We ran HSE06 on r2SCAN geometries on an O atom (bonded to 1 In and 2 Zn; to 1 In, 1 Ga and 2 Zn without the defect; 2.93 Å from the defect) at interstitial H (charge -1; as H on metal; nearest metals Ga at 1.5 Å, Zn at 2.7 Å, Ga at 2.8 Å, Ga at 3.0 Å and In at 3.0 Å) in InGaZnO₄ in a low-density amorphous state at 5.24 g/cm³ (remark: such values missed their lab check; a learned potential made the glass; usually not the lowest form at this charge) and found that its quadrupole coupling C_Q of ¹⁷O is 2.66 MHz.